Simulation summary

1. alpha-tin monoxide (space group P4/nmm): SevenNet-0 (machine-learned potential) (remark: doubtful: it includes the strain energy of another functional's geometry) relative energy E_rel (reference: Cmc21 structure) -111.1 meV per atom
2. tetragonal tungsten trisulfide (space group P4/nmm): DFT-PBEsol second-order elastic constant C11 95.38 GPa, second-order elastic constant C12 53.99 GPa, second-order elastic constant C13 6.46 GPa, second-order elastic constant C33 9.75 GPa, second-order elastic constant C44 -0.63 GPa